DFT results

formula, space group, system, functional, result
Ti₃CrTe₈, No. 166, -, rVV10, density of states within about 0.4 eV of the Fermi energy 0.487 states/eV per atom; spin polarization around the Fermi energy 14.14 %; maximum local spin moment 2.784 μB
Pt₅AlSn, No. 123, "neutral interstitial H atom, cell size N_atoms = 28", v2-sregTM, density of states within about 0.4 eV of the Fermi energy 0.392 states/eV per atom